Simulation summary

## trigonal Nd2 S2 Te1 in P-3m1
r2SCAN+rVV10 results
shear elastic modulus: 25 GPa
Young modulus: 66 GPa

## MgZrN2 in I41/amd
r2SCAN results
remark: no self-trapped carrier was found
self-trapping energy EST for electrons: 0.00 eV
small electron polaron binding energy on a metal or metalloid site: 0.00 eV